La<sub>3</sub>CuSiSe<sub>7</sub> in P6<sub>3</sub>, #173, Cu on the La site (CuLa), defect formation energy minimized over growth conditions by r2SCAN+rVV10 with HSE06 band edges (remark: further charges may be stable) → formation energy with the Fermi level at midgap 1.09 eV